Calculated properties

Task: estimate the DD-PBE0 on HSE06 geometries result for W_Hf-V_O in ordered Hf₀.₅Zr₀.₅O₂ (space group Pc) (polar orthorhombic phase, Hf and Zr in alternate (001) planes, charge +1, spin 1/2, on the O site with 2 Hf and 2 Zr at a mean 2.19 Å, about C1 symmetry, nucleus: Hf with 7 O at 2.04 to 2.24 Å, 3.5 Å from the atom with the most spin).
Answer: net unpaired spin inside the atomic Voronoi polyhedron 0.003 electrons